Simulation summary

Formula & System & Functional & Remark & Result \\
\hline
vacuum-separated ZrO$_2$ (110) slab containing 8 cation layers and constructed from the monoclinic structure (space group P21/c) & 1 NH$_3$ adsorbed on each surface per 39 Å² cell & one-shot HSE06 on r2SCAN+rVV10 orbitals and geometries & not checked against measurements; sensitive to the arrangement of H; the k-mesh can miss a band edge & ionisation energy (mean of both faces) 5.59 eV; electron affinity (mean of both faces) 0.50 eV; calculated band gap (counting any surface states) 5.1 eV \\
a free-standing (201) film of 8 cation layers cut from antipolar orthorhombic (Pbca) HfO2 & indexed on a 10.0 × 5.2 × 5.0 Å cell, bare & one-shot HSE06 on r2SCAN+rVV10 orbitals and geometries & this method missed its lab check; the k-mesh can miss a band edge & ionisation energy (from the bulk band edge, mean of both faces) 7.28 eV \\
antipolar Pbca Hf$_{0.5}$Zr$_{0.5}$O$_2$ (100) slab in vacuum (6 cation layers) & indices in the a, b, c = 10.0, 5.2, 5.1 Å setting, Hf/Zr alternating plane by plane, after adsorption of 2 H$_2$O per side per 27 Å² cell & r2SCAN+rVV10 & the same calculation in HSE06 missed its lab check; sensitive to the arrangement of H; the k-mesh can miss a band edge & ionisation energy (from the bulk band edge, mean of both faces) 7.34 eV \\